At the r²SCAN level, a Ga atom (bonded to 4 O; 3.95 Å from the defect) at an O vacancy with one H 2.6 Å away (charge -1; as H on metal; the missing O was bonded to 2 In and 2 Zn; the metals nearest to the vacant site are Zn at 1.6 Å, In at 1.9 Å, In at 2.1 Å, Zn at 2.5 Å and Zn at 3.5 Å) in a-InGaZnO (In:Ga:Zn = 2:1:1) (remark: not checked against measurements; a learned potential made the glass; metals trap two of the electrons, and in HSE06 such forms are almost never as stable as charge +1; without the cell's charged background, about 0.2 eV higher per unit of positive charge; with the core hole its sign may differ) shows an initial-state gallium 1s core-electron binding energy minus its mean value in the film without defects of 0.04 eV and an initial-state chemical shift of the Ga 1s XPS binding energy from the same atom's defect-free value of 0.10 eV.

At the r²SCAN level, a Ga atom (bonded to 4 O; 3.06 Å from the defect) at interstitial H (charge +1; as a hydroxyl; nearest metals Ga at 2.2 Å, Ga at 2.4 Å, Ga at 2.6 Å, Ga at 3.1 Å and Zn at 3.3 Å) in amorphous Ga-Zn-O with Ga:Zn = 2:1 (remark: not checked against measurements; a learned potential made the glass; without the cell's charged background, about 0.2 eV higher per unit of positive charge; with the core hole its sign may differ) shows an initial-state gallium 1s core-electron binding energy minus its mean value in the film without defects of -0.12 eV and an initial-state chemical shift of the Ga 1s XPS binding energy from the same atom's defect-free value of 0.27 eV.

According to r²SCAN, a Ga atom (bonded to 4 O; 3.95 Å from the defect) at an O vacancy (charge 0; the missing O was bonded to 2 Ga; nearest metals Ga at 1.4 Å, Ga at 1.6 Å, Ga at 2.7 Å, Ga at 3.6 Å and Ga at 3.6 Å) in Ga₂O₃ in the amorphous state (remark: not checked against measurements; a learned potential made the glass; with the core hole its sign may differ) has an initial-state gallium 1s core-electron binding energy minus its mean value in the film without defects of 0.02 eV and an initial-state chemical shift of the Ga 1s XPS binding energy from the same atom's defect-free value of -0.04 eV.

According to r²SCAN, a Ga atom (neighbours O at 1.81, 1.83 and 1.85 Å; H at 1.67 Å; nearest metal Ga at 2.83 Å; 1.67 Å from the defect) at an O vacancy holding two H (charge +2; as one H on metal and a hydroxyl; the missing O was bonded to 3 Ga; nearest metals Ga at 1.8 Å, Ga at 1.8 Å, Ga at 2.5 Å, Ga at 3.3 Å and Ga at 3.4 Å) in amorphous Ga-Zn-O with Ga:Zn = 5:1 (remark: not checked against measurements; a learned potential made the glass; without the cell's charged background, about 0.2 eV higher per unit of positive charge; with the core hole its sign may differ) has an initial-state gallium 1s core-electron binding energy minus its mean value in the film without defects of 0.94 eV and an initial-state chemical shift of the Ga 1s XPS binding energy from the same atom's defect-free value of 0.86 eV.